r2SCAN+rVV10//PBE0-D3(BJ) predicts that the gas-phase reaction Al(EtCp)I2 → AlHI2 + cyclo[C(CHCH3)CHCHCHCH] (remark: not checked against measurements) has a molar enthalpy of reaction at 298 K of 195.4 kJ/mol.